Calculated properties

the aqueous cleavage of the Si-N bond of Si(NHSiH3)(NH2)2-NH2 (a cluster model of silicon nitride) by HF with HCl, 3 further explicit waters, etchant at 1 mol/L, its parts already together, associative path / ωB97M-V/C-PCM//B3LYP-D4 (remark: this method missed its lab check) / Gibbs energy of the reactant complex relative to the separated reactants (25 °C): -39.6 kJ/mol / Gibbs energy of the first transition state relative to the separated reactants (Si-O forms, 25 °C): -27.4 kJ/mol / Gibbs energy of the first intermediate relative to the separated reactants (adduct, 25 °C): -51.1 kJ/mol / Gibbs energy of the second intermediate relative to the separated reactants (adduct, 25 °C): -46.6 kJ/mol / Gibbs energy of the third intermediate relative to the separated reactants (adduct, 25 °C): -95.4 kJ/mol / Gibbs energy of the fourth intermediate relative to the separated reactants (adduct, 25 °C): -93.5 kJ/mol
H<sub>2</sub>O<sub>2</sub>/NH<sub>3</sub> oxidation of the Ge-H bond in the SiGe cluster model Ge(SiH<sub>3</sub>)<sub>3</sub>-H, in water, 3 further explicit waters, etchant at 1 mol/L, its parts already together, one-step oxidation / PBE0-D3(BJ)/SMD//B3LYP-D4 (remark: this method missed its lab check) / Gibbs energy of the reactant complex relative to the separated reactants (25 °C): 28.9 kJ/mol / Gibbs energy of the transition state relative to the separated reactants (Ge-O forms, H-O forms, Ge-H breaks, O-O breaks and H transfer, 25 °C): 122.9 kJ/mol / Gibbs energy of the product complex relative to the separated reactants (25 °C): -320.3 kJ/mol
NH<sub>3</sub>-assisted hydrolysis of the Si–H bond of the silicon cluster model Si(SiH<sub>3</sub>)F<sub>2</sub>-H in aqueous solution, 3 further explicit waters, etchant at 1 mol/L, associative path / ωB97M-V/C-PCM//B3LYP-D4 (remark: this method missed its lab check) / Gibbs energy of the reactant complex relative to the separated reactants (25 °C): 27.6 kJ/mol / Gibbs energy of the first transition state relative to the separated reactants (Si-O forms and 2 H transfers, 25 °C): 29.8 kJ/mol / Gibbs energy of the intermediate relative to the separated reactants (adduct, 25 °C): -14.8 kJ/mol / Gibbs energy of the second transition state relative to the separated reactants (Si-H breaks and H transfer, 25 °C): 42.4 kJ/mol / Gibbs energy of the product complex relative to the separated reactants (25 °C): -94.7 kJ/mol
H<sub>3</sub>PO<sub>4</sub> attack on a Ge(OH)<sub>3</sub>-OSiH<sub>3</sub> cluster representing oxidized SiGe with Ge–O bond rupture in aqueous medium, 2 further explicit waters, etchant at 1 mol/L, associative path / LC-ωPBE-D3(BJ)/SMD//B3LYP-D4 (remark: this method missed its lab check) / Gibbs energy of the reactant complex relative to the separated reactants (25 °C): 18.6 kJ/mol / Gibbs energy of the first transition state relative to the separated reactants (Ge-O forms, 25 °C): 23.9 kJ/mol / Gibbs energy of the first intermediate relative to the separated reactants (adduct, 25 °C): 12.0 kJ/mol / Gibbs energy of the second intermediate relative to the separated reactants (adduct, 25 °C): 39.5 kJ/mol / Gibbs energy of the third transition state relative to the separated reactants (Ge-O breaks, 25 °C): 42.9 kJ/mol / Gibbs energy of the product complex relative to the separated reactants (25 °C): 15.9 kJ/mol
the aqueous cleavage of the Ge-Ge bond of GeH(OH)2-GeH3 (a cluster model of germanium) by HF with H3O⁺, 3 further explicit waters, etchant at 1 mol/L, its parts already together, associative path / ωB97M-V/SMD//B3LYP-D4 (remark: this method missed its lab check) / Gibbs energy of the reactant complex relative to the separated reactants (25 °C): 8.3 kJ/mol / Gibbs energy of the first intermediate relative to the separated reactants (adduct, 25 °C): 69.0 kJ/mol / Gibbs energy of the second transition state relative to the separated reactants (Ge-Ge breaks, 25 °C): 155.0 kJ/mol / Gibbs energy of the second intermediate relative to the separated reactants (with the bond broken and a new group on the center, 25 °C): 149.0 kJ/mol / Gibbs energy of the third transition state relative to the separated reactants (2 H transfers, 25 °C): 149.3 kJ/mol / Gibbs energy of the product complex relative to the separated reactants (25 °C): -0.4 kJ/mol
Ge(GeH<sub>3</sub>)<sub>3</sub>-GeH<sub>3</sub> as a germanium cluster model, Ge-Ge bond oxidized by H<sub>2</sub>O<sub>2</sub>(aq) with F⁻(aq), 3 further explicit waters, etchant at 1 mol/L, its parts already together, one-step oxidation / PBE0-D3(BJ)/SMD//B3LYP-D4 (remark: this method missed its lab check) / Gibbs energy of the reactant complex relative to the separated reactants (25 °C): 20.5 kJ/mol / Gibbs energy of the transition state relative to the separated reactants (2 Ge-O bonds form, Ge-Ge breaks, O-O breaks and H transfer, 25 °C): 150.7 kJ/mol / Gibbs energy of the product complex relative to the separated reactants (25 °C): -292.0 kJ/mol
the aqueous cleavage of the Ga-O bond of Ga(OH)2(H2O)-OZn(OH)(H2O)2 (a cluster model of an oxide of In, Ga, Zn or Sn, such as IGZO or ITO) by oxalic acid, 3 further explicit waters, etchant at 1 mol/L, a path on which the metal first binds the new group / ωB97M-V/C-PCM//B3LYP-D4 (remark: this method missed its lab check; includes the metal's uptake of water; the metal may hold too few waters; forms with a further bridge, which can be much lower, were left out) / Gibbs energy of the reactant complex relative to the separated reactants (25 °C): -70.5 kJ/mol / Gibbs energy of the first transition state relative to the separated reactants (Ga-O forms, 25 °C): -10.4 kJ/mol / Gibbs energy of the second intermediate relative to the separated reactants (with the bond whole and a new group other than water on the metal, 25 °C): -96.9 kJ/mol / Gibbs energy of the third transition state relative to the separated reactants (Ga-O breaks and H transfer, 25 °C): -38.1 kJ/mol / Gibbs energy of the product complex relative to the separated reactants (25 °C): -67.1 kJ/mol
aqueous Si-O hydrolysis of low-k OSG (cluster model Si(CH<sub>3</sub>)(OH)<sub>2</sub>-OH), 3 further explicit waters, in pure water, associative path / r2SCAN-D4/SMD//B3LYP-D4 (remark: this method missed its lab check) / Gibbs energy of the reactant complex relative to the separated reactants (25 °C): 7.9 kJ/mol / Gibbs energy of the intermediate relative to the separated reactants (adduct, 25 °C): 102.0 kJ/mol / Gibbs energy of the product complex relative to the separated reactants (25 °C): 7.4 kJ/mol
Si-O bond-breaking step in wet etching of low-k SiCOH (modeled by the Si(CH<sub>3</sub>)(OH)<sub>2</sub>-OSiH<sub>3</sub> cluster) by H<sub>3</sub>PO<sub>4</sub> in water, 4 further explicit waters, etchant at 1 mol/L, associative path / ωB97M-V/C-PCM//B3LYP-D4 (remark: this method missed its lab check) / Gibbs energy of the reactant complex relative to the separated reactants (25 °C): 17.2 kJ/mol / Gibbs energy of the first transition state relative to the separated reactants (Si-O forms, 25 °C): 80.8 kJ/mol / Gibbs energy of the intermediate relative to the separated reactants (adduct, 25 °C): 74.2 kJ/mol / Gibbs energy of the second transition state relative to the separated reactants (Si-O breaks and H transfer, 25 °C): 84.6 kJ/mol / Gibbs energy of the product complex relative to the separated reactants (25 °C): 24.3 kJ/mol
Si–Si hydrolysis of SiH(SiH<sub>3</sub>)F-SiH<sub>3</sub> (silicon cluster model, aqueous, H<sub>3</sub>PO<sub>4</sub>-assisted), 3 further explicit waters, etchant at 1 mol/L, associative path / PBE0-D3(BJ)/SMD//B3LYP-D4 (remark: this method missed its lab check) / Gibbs energy of the reactant complex relative to the separated reactants (25 °C): 12.2 kJ/mol / Gibbs energy of the first transition state relative to the separated reactants (Si-O forms and H transfer, 25 °C): 71.8 kJ/mol / Gibbs energy of the first intermediate relative to the separated reactants (adduct, 25 °C): 64.6 kJ/mol / Gibbs energy of the second transition state relative to the separated reactants (Si-Si breaks, 25 °C): 102.6 kJ/mol / Gibbs energy of the second intermediate relative to the separated reactants (with the bond broken and a new group on the center, 25 °C): 98.5 kJ/mol / Gibbs energy of the product complex relative to the separated reactants (25 °C): -57.8 kJ/mol
aqueous oxidation of the Si-C bond of Si(OH)<sub>2</sub>F-CH<sub>3</sub> (a cluster model of a low-k organosilicate) by peracetic acid, 3 further explicit waters, etchant at 1 mol/L, multistep oxidation / ωB97M-V/SMD//B3LYP-D4 (remark: this method missed its lab check) / Gibbs energy of the reactant complex relative to the separated reactants (25 °C): 15.5 kJ/mol / Gibbs energy of the intermediate relative to the separated reactants (adduct, 25 °C): 62.6 kJ/mol / Gibbs energy of the product complex relative to the separated reactants (25 °C): -317.1 kJ/mol
the aqueous oxidation of the Si-Ge bond of Si(GeH3)2(OH)-GeH3 (a cluster model of SiGe) by H2O2 with F⁻, 3 further explicit waters, etchant at 1 mol/L, its parts already together, multistep oxidation / ωB97M-V/C-PCM//B3LYP-D4 (remark: this method missed its lab check) / Gibbs energy of the reactant complex relative to the separated reactants (25 °C): 14.2 kJ/mol / Gibbs energy of the first transition state relative to the separated reactants (Si-O forms and H transfer, 25 °C): 48.8 kJ/mol / Gibbs energy of the intermediate relative to the separated reactants (adduct, 25 °C): 39.5 kJ/mol / Gibbs energy of the second transition state relative to the separated reactants (Ge-O forms, Si-Ge breaks, O-O breaks and H transfer, 25 °C): 65.9 kJ/mol / Gibbs energy of the product complex relative to the separated reactants (25 °C): -426.1 kJ/mol
aqueous cleavage of the Si-C bond of SiF<sub>3</sub>-CH<sub>2</sub>F (a cluster model of a low-k film, as made or after a plasma) by water, 3 further explicit waters, in pure water, associative path / PBE0-D3(BJ)/SMD//B3LYP-D4 (remark: this method missed its lab check) / Gibbs energy of the reactant complex relative to the separated reactants (25 °C): 32.3 kJ/mol / Gibbs energy of the first transition state relative to the separated reactants (Si-O forms and H transfer, 25 °C): 42.4 kJ/mol / Gibbs energy of the intermediate relative to the separated reactants (adduct, 25 °C): 4.1 kJ/mol / Gibbs energy of the second transition state relative to the separated reactants (Si-C breaks and H transfer, 25 °C): 125.4 kJ/mol / Gibbs energy of the product complex relative to the separated reactants (25 °C): -88.6 kJ/mol
reaction of H<sub>2</sub>O<sub>2</sub> with In(OH)<sub>2</sub>(H<sub>2</sub>O)–OIn(OH)<sub>2</sub>(H<sub>2</sub>O) (model compound for In<sub>2</sub>O<sub>3</sub>) in water that cleaves the In–O linkage but not the reagent's O–O bond, 3 further explicit waters, etchant at 1 mol/L, a path on which the metal first binds the new group / ωB97M-V/C-PCM//B3LYP-D4 (remark: this method missed its lab check; includes the metal's uptake of water; the metal may hold too few waters; forms with a further bridge, which can be much lower, were left out) / Gibbs energy of the reactant complex relative to the separated reactants (25 °C): -71.6 kJ/mol / Gibbs energy of the first transition state relative to the separated reactants (In-O forms and H transfer, 25 °C): -52.9 kJ/mol / Gibbs energy of the intermediate relative to the separated reactants (with the bond whole and a new group other than water on the metal, 25 °C): -73.8 kJ/mol / Gibbs energy of the second transition state relative to the separated reactants (In-O breaks, 25 °C): -33.1 kJ/mol / Gibbs energy of the product complex relative to the separated reactants (25 °C): -48.5 kJ/mol
cleavage of the Si–Si bond in the Si cluster model Si(OH)<sub>3</sub>-SiH<sub>2</sub>F by aqueous OH⁻, 3 further explicit waters, etchant at 1 mol/L, associative path / PBE0-D3(BJ)/SMD//B3LYP-D4 (remark: this method missed its lab check) / Gibbs energy of the reactant complex relative to the separated reactants (25 °C): -22.8 kJ/mol / Gibbs energy of the first transition state relative to the separated reactants (Si-O forms and H transfer, 25 °C): 30.6 kJ/mol / Gibbs energy of the first intermediate relative to the separated reactants (adduct, 25 °C): 8.1 kJ/mol / Gibbs energy of the second transition state relative to the separated reactants (Si-Si breaks, 25 °C): 27.2 kJ/mol / Gibbs energy of the second intermediate relative to the separated reactants (with the bond broken and a new group on the center, 25 °C): -21.8 kJ/mol / Gibbs energy of the third transition state relative to the separated reactants (H transfer, 25 °C): -20.9 kJ/mol
Si-C bond-breaking step in wet etching of low-k SiCOH (modeled by the Si(OH)<sub>3</sub>-CH<sub>3</sub> cluster) by HF in water, 2 further explicit waters, etchant at 1 mol/L, associative path / ωB97M-V/SMD//B3LYP-D4 (remark: this method missed its lab check) / Gibbs energy of the reactant complex relative to the separated reactants (25 °C): 22.3 kJ/mol / Gibbs energy of the first transition state relative to the separated reactants (Si-F forms and 2 H transfers, 25 °C): 76.1 kJ/mol / Gibbs energy of the intermediate relative to the separated reactants (adduct, 25 °C): 70.2 kJ/mol / Gibbs energy of the second transition state relative to the separated reactants (Si-C breaks and H transfer, 25 °C): 167.6 kJ/mol / Gibbs energy of the product complex relative to the separated reactants (25 °C): -93.7 kJ/mol
Al silicate Al-O scission by HF<sub>2</sub>⁻ (Al(OH)<sub>2</sub>(H<sub>2</sub>O)-OSi(OH)<sub>3</sub> cluster, aqueous phase), 3 further explicit waters, etchant at 1 mol/L, a path on which the metal first binds the new group / ωB97M-V/SMD//B3LYP-D4 (remark: this method missed its lab check; includes the metal's uptake of water; the metal may hold too few waters; forms with a further bridge, which can be much lower, were left out) / Gibbs energy of the reactant complex relative to the separated reactants (25 °C): -23.0 kJ/mol
Si-O bond-breaking step in wet etching of SiO<sub>2</sub> (modeled by the SiF<sub>3</sub>-OSiH<sub>3</sub> cluster) by liquid water, no further explicit waters, etchant at 1 mol/L, associative path / LC-ωPBE-D3(BJ)/SMD//B3LYP-D4 (remark: this method missed its lab check) / Gibbs energy of the reactant complex relative to the separated reactants (25 °C): 16.1 kJ/mol / Gibbs energy of the first transition state relative to the separated reactants (Si-O forms, 25 °C): 27.7 kJ/mol / Gibbs energy of the first intermediate relative to the separated reactants (adduct, 25 °C): 21.6 kJ/mol / Gibbs energy of the second transition state relative to the separated reactants (H transfer, 25 °C): 109.4 kJ/mol / Gibbs energy of the second intermediate relative to the separated reactants (adduct, 25 °C): 39.1 kJ/mol / Gibbs energy of the third transition state relative to the separated reactants (Si-O breaks, 25 °C): 45.1 kJ/mol
aqueous Al(NH<sub>2</sub>)<sub>2</sub>(NH<sub>3</sub>)-NHAl(NH<sub>2</sub>)<sub>2</sub>(NH<sub>3</sub>) + H<sub>3</sub>PO<sub>4</sub> reaction (Al–N cleavage, AlN cluster model), 3 further explicit waters, etchant at 1 mol/L, a path on which the metal first binds the new group / r2SCAN-D4/SMD//B3LYP-D4 (remark: this method missed its lab check; includes the metal's uptake of water; the metal may hold too few waters; forms with a further bridge, which can be much lower, were left out) / Gibbs energy of the reactant complex relative to the separated reactants (25 °C): -349.8 kJ/mol / Gibbs energy of the first transition state relative to the separated reactants (Al-O forms, 25 °C): -332.0 kJ/mol / Gibbs energy of the intermediate relative to the separated reactants (with the bond whole and a new group other than water on the metal, 25 °C): -395.8 kJ/mol / Gibbs energy of the second transition state relative to the separated reactants (Al-N breaks, 25 °C): -336.3 kJ/mol / Gibbs energy of the product complex relative to the separated reactants (25 °C): -434.4 kJ/mol
Si-O scission of Si(C<sub>6</sub>H<sub>5</sub>)(OH)<sub>2</sub>-OSiH<sub>3</sub> by OH⁻ in water, modelling a low-k film or a silane-derived monolayer, 3 further explicit waters, etchant at 1 mol/L, associative path / LC-ωPBE-D3(BJ)/SMD//B3LYP-D4 (remark: this method missed its lab check) / Gibbs energy of the reactant complex relative to the separated reactants (25 °C): -6.5 kJ/mol / Gibbs energy of the first transition state relative to the separated reactants (Si-O forms, 25 °C): 38.2 kJ/mol / Gibbs energy of the intermediate relative to the separated reactants (adduct, 25 °C): 13.4 kJ/mol / Gibbs energy of the second transition state relative to the separated reactants (Si-O breaks, 25 °C): 37.3 kJ/mol / Gibbs energy of the product complex relative to the separated reactants (25 °C): -7.9 kJ/mol
Ge-Ge bond oxidation of Ge(GeH<sub>3</sub>)<sub>2</sub>(OH)-GeH<sub>3</sub> (germanium cluster model) by H<sub>2</sub>O<sub>2</sub> with HF in aqueous solution, 3 further explicit waters, etchant at 1 mol/L, its parts already together, multistep oxidation / PBE0-D3(BJ)/SMD//B3LYP-D4 (remark: this method missed its lab check) / Gibbs energy of the reactant complex relative to the separated reactants (25 °C): 8.3 kJ/mol / Gibbs energy of the intermediate relative to the separated reactants (adduct, 25 °C): 29.8 kJ/mol / Gibbs energy of the second transition state relative to the separated reactants (Ge-O forms, Ge-Ge breaks, O-O breaks and H transfer, 25 °C): 128.3 kJ/mol / Gibbs energy of the product complex relative to the separated reactants (25 °C): -350.3 kJ/mol
aqueous cleavage of the Si-C bond of Si(OH)2-CH2 in the ring Si(OH)2CH2(SiH2CH2) (a cluster model of SiC or SiCO) by water, 3 further explicit waters, in pure water, direct path with no adduct / r2SCAN-D4/SMD//B3LYP-D4 (remark: this method missed its lab check) / Gibbs energy of the reactant complex relative to the separated reactants (25 °C): 9.2 kJ/mol / Gibbs energy of the transition state relative to the separated reactants (Si-O forms, Si-C breaks and 4 H transfers, 25 °C): 111.6 kJ/mol / Gibbs energy of the product complex relative to the separated reactants (25 °C): -151.4 kJ/mol
the aqueous cleavage of the Si-H bond of SiH2(SiH3)-H (a cluster model of silicon) by OH⁻ with N(CH3)4⁺, 3 further explicit waters, etchant at 1 mol/L, its parts already together, associative path / PBE0-D3(BJ)/SMD//B3LYP-D4 (remark: this method missed its lab check) / Gibbs energy of the reactant complex relative to the separated reactants (25 °C): 25.4 kJ/mol / Gibbs energy of the first transition state relative to the separated reactants (Si-O forms, 25 °C): 48.4 kJ/mol / Gibbs energy of the intermediate relative to the separated reactants (adduct, 25 °C): 32.9 kJ/mol / Gibbs energy of the second transition state relative to the separated reactants (Si-H breaks and H transfer, 25 °C): 58.0 kJ/mol / Gibbs energy of the product complex relative to the separated reactants (25 °C): -52.6 kJ/mol
Si–Si bond rupture in aqueous medium with HF as the etching species (silicon represented by the cluster SiH(SiH<sub>3</sub>)<sub>2</sub>–SiH<sub>3</sub>), 6 further explicit waters, etchant at 1 mol/L, direct path with no adduct / ωB97M-V/C-PCM//B3LYP-D4 (remark: this method missed its lab check) / Gibbs energy of the reactant complex relative to the separated reactants (25 °C): 33.7 kJ/mol / Gibbs energy of the transition state relative to the separated reactants (Si-F forms, Si-Si breaks and H transfer, 25 °C): 128.0 kJ/mol / Gibbs energy of the product complex relative to the separated reactants (25 °C): -31.6 kJ/mol